Formula  Case  Theory  Remark  Result
amorphous InGaZnO4 with a low mass density of 4.75 g cm⁻³  O atom (bonded to 2 In and 1 Zn at 1.92 to 2.06 Å), pristine, quenched model 1  DFT (r2SCAN)  such values missed their lab check; a learned potential made the glass  quadrupole coupling C_Q of ¹⁷O 4.93 MHz; field-gradient asymmetry η 0.27
methylated amorphous SiO2 (a model of SiOCH), with 2.8 Si-CH3 and 1.4 OH per nm², carrying the product of O-H* + Ru(C6H6)(chd) → O-Ru(C6H6)(chd·H)*  H2 adsorbed, 1.45 nm² supercell  r2SCAN+rVV10  not checked against measurements; one patch of a glass that a learned potential made; the slab may have a lower form  molecular adsorption energy (negative if bound) -0.07 eV